Relaxed structures from a DFT study of a Si dangling bond (backed by three O) near the interface of SiO2 on the polar faces of 4H-SiC

They can include metastable forms and reference structures, such as a clean host or a free molecule. Learned potentials proposed many of the starting structures, and made any amorphous part.

A reaction's end (C91H8O63Si120, charge +1, net moment 1 μB), relaxed in r2SCAN:
282
Lattice="11.0972 0 0 -0.4268 11.089 0 -0.8096 0.6209 25.9901" pbc="T T T"
C 4.065 4.634 0.496
C 4.935 1.632 0.638
C 3.173 7.625 0.619
C 7.961 1.041 0.728
C 1.888 2.381 0.749
C 0.975 5.3 0.718
C 6.161 6.863 0.693
C 8.281 9.025 0.698
C 2.319 10.559 0.747
C 10.852 0.112 0.752
C 10.015 3.05 0.772
C 7.034 3.889 0.771
C 9.186 6.066 0.805
C 0.186 8.288 0.794
C 5.305 9.814 0.775
Si 3.627 2.896 1.225
Si 2.756 5.852 1.161
Si 6.598 2.175 1.342
Si 5.742 5.13 1.289
Si 7.857 7.32 1.347
Si 4.88 8.085 1.326
Si 1.897 8.818 1.334
Si 7.035 10.32 1.262
Si 1.461 0.661 1.37
Si 0.607 3.578 1.373
Si 8.739 4.317 1.382
Si -0.223 6.584 1.426
Si 9.987 9.499 1.371
Si 4.035 11.041 1.354
Si 9.634 1.364 1.485
C 2.751 5.843 3.117
C 6.594 2.151 3.229
C 3.62 2.898 3.155
C 5.729 5.112 3.189
C 7.876 7.319 3.229
C 4.878 8.072 3.211
C 1.906 8.806 3.224
C 7.034 10.312 3.184
C 4.035 11.036 3.234
C 1.469 0.669 3.251
C 9.602 1.388 3.321
C 0.619 3.609 3.253
C 8.736 4.356 3.255
C -0.221 6.572 3.28
C 10.001 9.522 3.252
Si 3.184 1.179 3.848
Si 5.31 3.387 3.835
Si 2.34 4.126 3.812
Si 7.439 5.595 3.848
Si 4.449 6.342 3.816
Si 1.497 7.073 3.843
Si 6.592 8.572 3.829
Si 6.171 0.429 3.853
Si 0.21 1.896 3.911
Si 8.298 2.633 3.882
Si 10.445 4.844 3.884
Si 9.582 7.805 3.881
Si 3.607 9.307 3.857
Si 0.619 10.027 3.872
Si 8.726 10.752 3.89
C 6.168 0.419 5.75
C 5.312 3.383 5.739
C 2.341 4.127 5.728
C 7.441 5.598 5.742
C 4.452 6.345 5.724
C 1.492 7.075 5.742
C 6.589 8.567 5.732
C 3.183 1.175 5.754
C 0.199 1.899 5.789
C 8.296 2.634 5.766
C 10.441 4.851 5.765
C 9.583 7.81 5.766
C 3.606 9.306 5.755
C 0.62 10.032 5.769
C 8.723 10.757 5.774
Si 1.48 0.671 6.397
Si 9.577 1.397 6.381
Si 6.584 2.14 6.372
Si 3.611 2.895 6.379
Si 0.638 3.631 6.375
Si 8.726 4.363 6.368
Si 5.728 5.113 6.355
Si 2.761 5.846 6.375
Si -0.218 6.581 6.366
Si 7.863 7.33 6.358
Si 4.883 8.069 6.365
Si 1.906 8.801 6.383
Si 10.009 9.534 6.394
Si 7.014 10.28 6.39
Si 4.035 11.029 6.384
C 5.724 5.117 8.244
C -0.216 6.588 8.247
C 7.859 7.338 8.239
C 1.476 0.675 8.291
C 9.574 1.396 8.258
C 6.579 2.133 8.261
C 3.61 2.891 8.284
C 0.64 3.633 8.258
C 8.727 4.363 8.25
C 2.756 5.847 8.279
C 4.884 8.069 8.266
C 1.904 8.803 8.279
C 10.009 9.541 8.283
C 7.012 10.285 8.287
C 4.032 11.026 8.286
Si 10.035 3.112 8.849
Si 6.989 3.864 8.838
Si 9.159 6.12 8.826
Si 7.871 0.923 8.914
Si 4.88 1.658 8.934
Si 1.906 2.406 8.92
Si 4.031 4.615 8.913
Si 1.049 5.352 8.905
Si 6.161 6.836 8.887
Si 3.185 7.572 8.912
Si 0.195 8.307 8.9
Si 8.294 9.052 8.903
Si 5.306 9.79 8.919
Si 2.328 10.529 8.913
Si -0.667 11.272 8.908
C 10.043 3.101 10.715
C 6.978 3.856 10.696
C 9.157 6.126 10.68
C 7.873 0.929 10.832
C 1.902 2.416 10.834
C 4.033 4.617 10.829
C 1.045 5.349 10.821
C 6.161 6.836 10.792
C 3.187 7.576 10.825
C 0.189 8.303 10.797
C 8.292 9.053 10.804
C 5.305 9.791 10.831
C 2.322 10.532 10.808
C -0.672 11.281 10.807
C 4.875 1.659 10.871
Si 8.726 4.362 11.107
Si 1.467 0.682 11.416
Si 5.765 5.1 11.396
Si 2.756 5.853 11.446
Si -0.264 6.569 11.397
Si 7.878 7.307 11.391
Si 1.891 8.809 11.421
Si 10.009 9.551 11.404
Si 7.016 10.286 11.445
Si 9.582 1.431 11.456
Si 6.601 2.17 11.452
Si 3.595 2.908 11.494
Si 0.595 3.627 11.45
Si 4.896 8.067 11.462
Si 4.016 11.006 11.477
C 8.729 4.345 12.835
C 1.471 0.686 13.282
C 5.805 5.089 13.296
C -0.292 6.542 13.307
C 7.896 7.279 13.293
C 1.874 8.808 13.305
C 10.012 9.567 13.282
C 7.014 10.285 13.341
C 9.576 1.458 13.447
C 6.612 2.183 13.398
C 0.552 3.631 13.412
C 2.77 5.869 13.362
C 4.911 8.061 13.418
C 4.013 10.993 13.406
C 3.573 2.932 13.476
Si 7.635 5.451 13.808
Si 8.351 2.886 13.894
Si 10.187 4.803 13.856
Si 4.533 6.309 13.917
Si 1.41 7.087 13.894
Si 9.59 7.823 13.859
Si 0.613 10.055 13.902
Si 8.722 10.783 13.946
Si 6.162 0.431 13.968
Si 3.156 1.156 13.973
Si 0.217 1.88 14.004
Si 5.338 3.413 13.963
Si 2.228 4.205 14.015
Si 6.657 8.531 13.971
Si 3.554 9.234 14.03
C 8.713 4.417 15.162
H 1.254 7.162 15.344
O 9.534 7.949 15.494
O 6.029 0.437 15.591
O 2.961 1.06 15.616
O 5.488 3.613 15.628
O 4.724 6.159 15.58
O 6.979 8.554 15.61
O 0.681 10.226 15.556
O 8.719 10.521 15.584
O 0.427 1.674 15.675
O 1.942 4.516 15.652
O 3.345 8.982 15.663
Si 8.477 9.006 16.144
Si 1.534 0.562 16.238
H 8.702 4.458 16.248
Si 5.237 4.94 16.489
Si 2.26 5.232 17.047
Si 6.275 0.698 17.143
H 10.4 1.718 17.108
O 2.455 6.802 17.11
Si 3.099 8.31 17.12
O 7.468 1.772 17.294
O 3.809 4.58 17.37
O 6.238 5.314 17.678
O 8.743 8.944 17.715
O 1.667 0.447 17.847
O 4.551 8.189 17.808
O 6.18 10.356 17.83
O 4.946 1.345 17.853
H 3.669 3.732 17.889
O 10.028 1.523 17.982
O 2.102 9.137 18.08
O 1.48 4.63 18.32
Si 8.608 2.139 18.383
O 8.71 3.766 18.495
Si 5.612 9.07 18.641
O 8.956 6.462 18.683
Si 8.397 7.969 18.948
Si 1.47 10.345 18.956
O 3.113 2.787 19.066
O 6.779 8.04 19.084
Si 4.638 2.169 19.207
O 5.58 3.452 19.35
Si 5.936 5.039 19.306
Si 8.755 5.057 19.471
Si 1.902 3.745 19.64
O 0.053 10.022 19.642
O 8.127 1.452 19.771
O 4.876 9.656 19.937
O 0.614 2.946 20.178
O 7.289 5.21 20.169
O 2.492 10.675 20.196
O 9.071 8.546 20.28
O 4.851 1.233 20.466
O 9.891 4.824 20.584
Si 4.034 10.763 20.73
Si 10.094 9.673 20.818
O 2.472 4.666 20.856
Si 8.661 1.146 21.269
Si -0.46 3.554 21.274
O 9.227 10.956 21.287
O 9.563 2.44 21.681
O 1.055 6.683 21.74
O -0.211 9.019 22.067
O 7.344 0.928 22.201
Si 1.676 5.249 22.175
O 4.546 10.607 22.252
O 0.462 4.178 22.467
Si 0.204 7.627 22.756
Si 5.631 11.511 23.086
O 9.974 6.783 23.187
O 2.557 5.511 23.495
O 5.208 1.562 23.809
O 1.158 7.902 24.035
O 8.841 4.457 24.082
O 4.12 3.699 24.213
O 9.752 2.026 24.297
O 5.093 5.992 24.303
O 3.942 8.181 24.261
O 6.68 8.253 24.268
O 2.382 10.113 24.32
O 8.72 10.367 24.323
O 6.18 10.665 24.327
O 0.002 11.246 24.318
O 2.624 1.583 24.355
Si 9.59 5.875 24.467
Si 3.697 5.175 24.61
Si 4.076 2.203 24.747
Si 5.328 7.516 24.818
Si 2.448 8.56 24.763
Si 7.33 9.665 24.84
Si 1.5 11.32 24.896
Si 9.635 11.626 24.88
Si 8.795 3.121 25.037
O 7.437 2.147 25.317
O -0.09 5.668 25.275
O 8.546 6.762 25.343
H 0.996 3.013 25.644
H 6.257 4.497 25.666
H -0.645 8.864 25.688
H 4.46 10.445 25.673

A reaction's end (C91H8O63Si120, charge +1, net moment 1 μB), relaxed in r2SCAN:
282
Lattice="11.0972 0 0 -0.4268 11.089 0 -0.8096 0.6209 25.9901" pbc="T T T"
C 4.061 4.636 0.499
C 4.931 1.635 0.638
C 3.168 7.626 0.621
C 7.958 1.042 0.728
C 0.971 5.302 0.721
C 6.156 6.863 0.692
C 8.275 9.028 0.694
C 2.315 10.562 0.748
C 10.848 0.114 0.753
C 1.885 2.383 0.751
C 10.012 3.055 0.773
C 7.031 3.892 0.771
C 9.18 6.067 0.81
C 0.181 8.29 0.793
C 5.301 9.816 0.775
Si 3.624 2.898 1.229
Si 2.752 5.855 1.166
Si 6.595 2.176 1.343
Si 5.738 5.131 1.292
Si 7.852 7.322 1.348
Si 4.875 8.087 1.329
Si 1.893 8.82 1.337
Si 7.031 10.322 1.266
Si 1.458 0.663 1.372
Si 0.605 3.58 1.378
Si 8.735 4.319 1.387
Si -0.227 6.587 1.429
Si 9.982 9.501 1.371
Si 4.031 11.043 1.355
Si 9.63 1.367 1.488
C 2.749 5.844 3.119
C 6.593 2.152 3.229
C 3.619 2.899 3.156
C 5.727 5.113 3.19
C 7.874 7.32 3.228
C 4.877 8.073 3.211
C 1.904 8.807 3.224
C 7.033 10.313 3.185
C 4.033 11.037 3.234
C 1.467 0.669 3.252
C 9.601 1.39 3.322
C 0.617 3.61 3.255
C 8.734 4.357 3.258
C -0.223 6.573 3.281
C 9.999 9.523 3.252
Si 5.309 3.388 3.837
Si 2.339 4.127 3.815
Si 4.447 6.342 3.819
Si 1.495 7.074 3.845
Si 6.59 8.572 3.832
Si 6.169 0.43 3.855
Si 3.183 1.179 3.851
Si 0.209 1.897 3.914
Si 8.297 2.633 3.885
Si 10.444 4.845 3.887
Si 7.437 5.595 3.851
Si 9.581 7.806 3.883
Si 3.605 9.308 3.859
Si 0.618 10.028 3.874
Si 8.725 10.752 3.892
C 6.169 0.419 5.749
C 5.312 3.382 5.739
C 2.342 4.127 5.729
C 7.442 5.597 5.743
C 4.453 6.345 5.724
C 1.492 7.075 5.743
C 6.589 8.567 5.732
C 3.183 1.175 5.754
C 0.2 1.899 5.79
C 8.297 2.633 5.767
C 10.442 4.851 5.766
C 9.584 7.809 5.766
C 3.607 9.305 5.755
C 0.621 10.031 5.77
C 8.724 10.757 5.774
Si 1.481 0.671 6.4
Si 9.579 1.398 6.384
Si 6.585 2.14 6.374
Si 3.612 2.894 6.382
Si 0.639 3.631 6.378
Si 8.727 4.363 6.371
Si 5.729 5.113 6.358
Si 2.762 5.846 6.378
Si -0.217 6.58 6.369
Si 7.864 7.33 6.36
Si 4.884 8.069 6.367
Si 1.907 8.8 6.386
Si 10.01 9.534 6.396
Si 7.015 10.28 6.391
Si 4.036 11.028 6.385
C 5.727 5.115 8.244
C -0.213 6.586 8.248
C 7.862 7.336 8.239
C 1.479 0.674 8.292
C 9.578 1.396 8.26
C 6.582 2.131 8.259
C 3.613 2.889 8.284
C 0.644 3.632 8.259
C 8.732 4.361 8.251
C 2.759 5.845 8.279
C 4.886 8.068 8.265
C 1.906 8.801 8.279
C 10.011 9.539 8.283
C 7.015 10.284 8.286
C 4.034 11.024 8.285
Si 6.993 3.862 8.839
Si 9.162 6.118 8.829
Si 7.874 0.922 8.915
Si 4.883 1.655 8.935
Si 1.909 2.405 8.924
Si 10.04 3.111 8.854
Si 4.034 4.613 8.915
Si 1.053 5.35 8.911
Si 6.164 6.835 8.887
Si 3.188 7.57 8.915
Si 0.197 8.305 8.902
Si 8.297 9.05 8.903
Si 5.309 9.789 8.919
Si 2.331 10.527 8.915
Si -0.664 11.27 8.909
C 10.054 3.101 10.721
C 6.986 3.853 10.694
C 9.161 6.124 10.682
C 7.879 0.927 10.83
C 1.907 2.413 10.836
C 4.038 4.613 10.827
C 1.051 5.348 10.827
C 6.166 6.834 10.79
C 3.192 7.572 10.825
C 0.193 8.3 10.798
C 8.296 9.05 10.803
C 5.31 9.789 10.827
C 2.325 10.528 10.808
C -0.668 11.278 10.806
C 4.881 1.654 10.868
Si 8.733 4.359 11.111
Si 1.471 0.679 11.416
Si 5.771 5.096 11.391
Si -0.259 6.567 11.403
Si 7.881 7.305 11.393
Si 1.896 8.804 11.424
Si 10.013 9.547 11.404
Si 7.02 10.284 11.443
Si 9.588 1.43 11.456
Si 6.606 2.167 11.452
Si 3.602 2.903 11.495
Si 0.607 3.628 11.466
Si 2.764 5.848 11.456
Si 4.901 8.066 11.46
Si 4.021 11.002 11.477
C 8.74 4.343 12.838
C 1.474 0.681 13.279
C 5.814 5.083 13.281
C -0.287 6.54 13.311
C 7.899 7.277 13.296
C 1.877 8.8 13.306
C 10.014 9.563 13.281
C 7.02 10.285 13.338
C 9.584 1.459 13.443
C 6.619 2.179 13.396
C 0.574 3.635 13.441
C 2.785 5.862 13.371
C 4.918 8.063 13.408
C 4.017 10.984 13.404
C 3.586 2.919 13.46
Si 7.637 5.446 13.805
Si 8.356 2.882 13.891
Si 10.196 4.8 13.865
Si 4.553 6.31 13.914
Si 1.419 7.075 13.904
Si 9.594 7.821 13.861
Si 0.617 10.048 13.898
Si 8.728 10.785 13.94
Si 6.164 0.428 13.966
Si 3.162 1.149 13.968
Si 0.225 1.879 14.007
Si 5.342 3.411 13.955
Si 6.658 8.533 13.967
Si 3.556 9.224 14.033
Si 2.27 4.192 14.051
C 8.715 4.413 15.162
H 1.258 7.136 15.353
O 9.53 7.952 15.499
O 6.035 0.424 15.589
O 2.958 1.037 15.606
O 5.47 3.621 15.608
O 4.801 6.19 15.559
O 6.975 8.57 15.61
O 0.674 10.213 15.551
O 8.726 10.53 15.58
O 0.422 1.661 15.676
O 2.129 4.448 15.7
O 3.339 8.958 15.662
Si 8.474 9.017 16.132
Si 1.533 0.55 16.23
H 8.696 4.454 16.248
Si 5.213 4.939 16.487
Si 6.194 0.738 17.143
H 10.388 1.735 17.072
Si 2.438 5.158 17.122
O 2.432 6.766 17.103
Si 3.077 8.26 17.111
O 7.429 1.768 17.314
O 3.964 4.685 17.524
O 6.332 5.26 17.645
O 8.721 8.965 17.711
O 4.872 1.477 17.754
O 4.537 8.148 17.799
O 1.221 11.513 17.837
O 6.039 10.407 17.892
O 10.017 1.568 17.954
O 2.105 9.119 18.081
O 1.526 4.597 18.334
Si 8.584 2.119 18.376
O 8.643 3.762 18.529
O 8.856 6.472 18.704
Si 5.541 9.065 18.655
Si 8.355 8.016 18.948
Si 1.466 10.331 18.944
Si 5.66 5.03 19.126
O 6.747 8.069 19.089
Si 4.518 2.182 19.164
O 2.967 2.6 19.286
Si 8.728 5.062 19.441
O 5.451 3.478 19.474
O 0.044 10.004 19.634
Si 1.864 3.712 19.662
O 8.142 1.442 19.775
O 4.798 9.534 19.994
O 7.138 5.237 20.144
O 0.475 3.047 20.17
O 2.471 10.682 20.191
O 4.95 1.145 20.305
O 9.05 8.559 20.281
O 9.694 4.856 20.692
Si 4.022 10.749 20.7
Si 10.091 9.679 20.817
O 2.431 4.64 20.891
H 7.038 4.976 21.072
Si 8.649 1.139 21.28
Si -0.544 3.594 21.316
O 9.238 10.969 21.295
O 9.494 2.463 21.72
O 1.034 6.688 21.745
O -0.229 9.021 22.07
O 7.326 0.921 22.197
Si 1.645 5.249 22.187
O 4.502 10.654 22.24
O 0.39 4.221 22.491
Si 0.191 7.634 22.763
Si 5.607 11.515 23.08
O 9.955 6.791 23.193
O 2.526 5.508 23.51
O 5.215 1.582 23.816
O 1.146 7.908 24.04
O 8.826 4.46 24.077
O 4.11 3.705 24.211
O 9.761 2.037 24.305
O 5.079 5.995 24.289
O 3.932 8.182 24.261
O 6.674 8.25 24.265
O 2.375 10.114 24.321
O 8.702 10.384 24.319
O 6.156 10.653 24.311
O -0.004 11.245 24.319
O 2.621 1.584 24.354
Si 9.586 5.878 24.475
Si 3.68 5.179 24.613
Si 4.07 2.21 24.749
Si 5.318 7.518 24.819
Si 2.44 8.563 24.767
Si 7.317 9.671 24.836
Si 1.495 11.322 24.898
Si 9.63 11.63 24.883
Si 8.795 3.124 25.043
O 7.442 2.144 25.315
O -0.095 5.669 25.276
O 8.535 6.758 25.346
H 0.993 3.015 25.646
H 6.254 4.5 25.667
H -0.649 8.866 25.688
H 4.457 10.447 25.673

A reaction's end (C91H8O63Si120, charge +1, net moment 1 μB), relaxed in r2SCAN:
282
Lattice="11.0972 0 0 -0.4268 11.089 0 -0.8096 0.6209 25.9901" pbc="T T T"
C 4.058 4.635 0.496
C 4.929 1.634 0.637
C 3.17 7.626 0.616
C 7.96 1.042 0.72
C 1.884 2.383 0.748
C 0.967 5.298 0.71
C 6.158 6.863 0.689
C 8.276 9.027 0.69
C 2.316 10.561 0.746
C 10.849 0.111 0.75
C 10.011 3.05 0.772
C 7.029 3.888 0.766
C 9.184 6.064 0.796
C 0.183 8.289 0.79
C 5.301 9.816 0.771
Si 3.623 2.9 1.222
Si 2.753 5.857 1.158
Si 6.59 2.175 1.336
Si 5.734 5.131 1.282
Si 7.85 7.326 1.341
Si 4.875 8.086 1.321
Si 1.896 8.821 1.33
Si 7.03 10.322 1.256
Si 4.03 11.044 1.349
Si 1.457 0.661 1.366
Si 0.6 3.577 1.372
Si 8.734 4.315 1.377
Si -0.227 6.591 1.426
Si 9.98 9.502 1.365
Si 9.631 1.364 1.483
C 2.748 5.842 3.116
C 1.467 0.668 3.249
C 6.594 2.149 3.224
C 3.619 2.897 3.154
C 5.727 5.11 3.185
C 7.876 7.317 3.224
C 4.877 8.071 3.207
C 1.904 8.805 3.221
C 10 9.52 3.248
C 7.034 10.311 3.18
C 4.034 11.035 3.231
C 9.601 1.387 3.32
C 0.617 3.608 3.252
C 8.734 4.356 3.252
C -0.222 6.571 3.277
Si 3.183 1.179 3.847
Si 5.307 3.387 3.833
Si 2.339 4.126 3.812
Si 7.436 5.594 3.846
Si 4.447 6.341 3.815
Si 1.497 7.074 3.843
Si 6.589 8.572 3.827
Si 6.168 0.429 3.852
Si 0.208 1.895 3.911
Si 8.296 2.632 3.881
Si 10.443 4.844 3.882
Si 9.58 7.806 3.881
Si 3.605 9.308 3.856
Si 0.618 10.028 3.871
Si 8.724 10.752 3.889
C 6.17 0.416 5.746
C 5.313 3.38 5.736
C 2.343 4.125 5.727
C 7.442 5.595 5.739
C 4.453 6.342 5.721
C 1.493 7.073 5.74
C 6.59 8.565 5.728
C 3.184 1.172 5.752
C 0.201 1.897 5.787
C 8.297 2.631 5.763
C 10.443 4.849 5.762
C 9.585 7.807 5.763
C 3.608 9.303 5.752
C 0.622 10.029 5.767
C 8.724 10.754 5.772
Si 1.483 0.667 6.399
Si 9.58 1.395 6.383
Si 6.587 2.136 6.374
Si 3.613 2.891 6.382
Si 0.64 3.627 6.377
Si 8.728 4.36 6.369
Si 5.73 5.109 6.357
Si 2.763 5.842 6.378
Si -0.215 6.577 6.368
Si 7.866 7.326 6.359
Si 4.885 8.065 6.367
Si 1.908 8.797 6.386
Si 10.012 9.531 6.395
Si 7.016 10.277 6.392
Si 4.038 11.025 6.386
C 8.73 4.359 8.246
C 5.726 5.113 8.241
C -0.212 6.584 8.245
C 7.862 7.334 8.236
C 1.479 0.672 8.289
C 9.577 1.393 8.256
C 6.581 2.128 8.258
C 3.613 2.888 8.282
C 0.644 3.63 8.257
C 2.759 5.844 8.277
C 4.886 8.066 8.263
C 1.907 8.799 8.277
C 10.011 9.537 8.28
C 7.014 10.281 8.284
C 4.035 11.023 8.284
Si 6.993 3.858 8.841
Si 9.164 6.115 8.831
Si 7.875 0.918 8.919
Si 4.884 1.652 8.942
Si 1.911 2.402 8.928
Si 10.04 3.107 8.855
Si 4.035 4.609 8.92
Si 1.054 5.347 8.915
Si 6.165 6.832 8.892
Si 3.19 7.566 8.919
Si 0.2 8.302 8.905
Si 8.298 9.047 8.907
Si 5.31 9.784 8.924
Si 2.333 10.523 8.918
Si -0.662 11.267 8.912
C 10.051 3.097 10.717
C 6.983 3.851 10.691
C 9.161 6.123 10.679
C 7.878 0.925 10.829
C 1.907 2.413 10.832
C 4.038 4.612 10.826
C 1.051 5.346 10.823
C 6.165 6.832 10.788
C 3.193 7.571 10.825
C 0.193 8.298 10.794
C 8.295 9.048 10.801
C 5.309 9.786 10.828
C 2.327 10.527 10.806
C -0.669 11.277 10.802
C 4.879 1.653 10.87
Si 8.727 4.361 11.113
Si 1.47 0.68 11.42
Si 5.768 5.097 11.401
Si -0.26 6.566 11.41
Si 7.879 7.304 11.401
Si 1.894 8.803 11.431
Si 10.011 9.547 11.409
Si 9.584 1.429 11.467
Si 6.603 2.168 11.463
Si 3.599 2.906 11.511
Si 0.602 3.627 11.469
Si 2.763 5.848 11.466
Si 4.899 8.064 11.475
Si 7.018 10.283 11.452
Si 4.02 11.002 11.489
C 8.742 4.337 12.837
C 1.477 0.679 13.274
C 5.817 5.081 13.279
C -0.285 6.536 13.31
C 7.901 7.272 13.295
C 1.877 8.798 13.302
C 10.016 9.561 13.276
C 7.021 10.281 13.338
C 9.584 1.454 13.441
C 6.619 2.178 13.393
C 0.565 3.628 13.418
C 2.784 5.861 13.369
C 4.92 8.056 13.415
C 4.019 10.981 13.407
C 3.583 2.923 13.47
Si 7.636 5.44 13.816
Si 8.353 2.881 13.9
Si 10.194 4.797 13.87
Si 4.554 6.301 13.94
Si 1.42 7.076 13.914
Si 9.595 7.819 13.867
Si 0.617 10.049 13.902
Si 8.728 10.78 13.948
Si 6.167 0.43 13.98
Si 3.163 1.149 13.976
Si 0.226 1.877 14.009
Si 5.347 3.415 13.979
Si 6.661 8.53 13.981
Si 3.555 9.218 14.048
Si 2.245 4.199 14.06
C 8.716 4.412 15.164
H 1.262 7.148 15.36
O 9.536 7.953 15.496
O 0.67 10.218 15.546
O 6.05 0.433 15.592
O 2.959 1.029 15.605
O 5.511 3.628 15.608
O 4.793 6.165 15.566
O 6.988 8.568 15.611
O 8.733 10.525 15.577
O 0.433 1.665 15.665
O 1.986 4.484 15.672
O 3.323 8.941 15.661
Si 1.533 0.55 16.24
H 8.691 4.458 16.25
Si 8.485 9.015 16.153
Si 5.183 4.915 16.54
H 10.402 1.764 17.113
Si 2.392 5.133 17.115
O 2.436 6.749 17.104
Si 3.076 8.245 17.126
Si 6.219 0.747 17.157
O 7.447 1.785 17.311
O 3.873 4.567 17.419
O 6.273 5.284 17.667
O 8.754 8.967 17.718
O 4.883 1.454 17.756
O 4.542 8.176 17.79
O 1.224 11.511 17.838
O 6.08 10.403 17.871
O 10.01 1.529 17.965
O 2.089 9.111 18.072
O 1.492 4.577 18.337
Si 8.599 2.157 18.386
O 8.719 3.78 18.512
Si 5.576 9.065 18.644
O 8.949 6.486 18.698
Si 1.474 10.328 18.95
Si 8.388 7.989 18.95
O 6.776 8.064 19.053
Si 4.555 2.215 19.156
O 2.992 2.6 19.286
Si 5.884 5.04 19.266
O 5.489 3.484 19.42
Si 8.703 5.08 19.482
O 0.055 10.019 19.645
Si 1.879 3.698 19.661
H 4.832 5.935 19.738
O 8.143 1.459 19.775
O 4.844 9.552 19.984
O 7.232 5.232 20.143
O 0.527 2.989 20.206
O 2.497 10.669 20.18
O 4.965 1.162 20.303
O 9.043 8.588 20.287
O 9.806 4.872 20.637
Si 4.051 10.763 20.677
Si 10.085 9.701 20.816
O 2.43 4.652 20.882
Si 8.659 1.173 21.274
Si -0.521 3.604 21.294
O 9.247 10.995 21.308
O 9.51 2.483 21.728
O 1.052 6.708 21.748
O -0.23 9.043 22.076
O 7.346 0.932 22.213
Si 1.644 5.255 22.171
O 4.513 10.661 22.229
O 0.4 4.229 22.499
Si 0.193 7.65 22.746
Si 5.618 11.52 23.062
O 9.963 6.806 23.192
O 2.524 5.52 23.509
O 5.219 1.567 23.833
O 1.137 7.923 24.044
O 8.826 4.466 24.093
O 4.108 3.703 24.217
O 9.765 2.034 24.31
O 5.082 5.989 24.306
O 3.937 8.183 24.261
O 6.683 8.242 24.273
O 2.393 10.12 24.327
O 8.709 10.374 24.325
O 6.156 10.651 24.306
O -0.001 11.236 24.323
O 2.615 1.59 24.36
Si 9.588 5.882 24.452
Si 3.676 5.18 24.594
Si 4.071 2.206 24.739
Si 5.322 7.513 24.807
Si 2.441 8.563 24.751
Si 7.316 9.671 24.823
Si 1.499 11.321 24.889
Si 9.632 11.626 24.872
Si 8.796 3.124 25.031
O 7.443 2.141 25.318
O -0.099 5.675 25.279
O 8.555 6.77 25.349
H 0.993 3.015 25.642
H 6.251 4.496 25.661
H -0.645 8.862 25.685
H 4.46 10.447 25.668
